Simulation summary

* LiAl₂In₃S₄Se₄ (P4̄): SCAN+rVV10 (remark: doubtful: it includes the strain energy of another functional's geometry) mixing enthalpy with respect to P4̄2m LiIn₅S₄Se₄ and P4̄2m LiAl₅S₄Se₄ -11.04 meV per atom
* LiAl₃In₂S₄Se₄ (P4̄): hybrid DFT (HSE06) mixing enthalpy with respect to P4̄2m LiIn₅S₄Se₄ and P4̄2m LiAl₅S₄Se₄ 1.939 meV per atom
* LiAl₄InS₄Se₄ (P4̄2m): hybrid DFT (HSE06) mixing enthalpy with respect to P4̄2m LiIn₅S₄Se₄ and P4̄2m LiAl₅S₄Se₄ -8.280 meV per atom